CH₃CHCH_ads → CH₂CHCH_ads + H_ads on aluminum-terminated Ni₂Al₃(10-11) by r²SCAN+rVV10//rev-vdW-DF2 (remark: not checked against measurements) -> reaction energy (each species adsorbed separately) -0.36 eV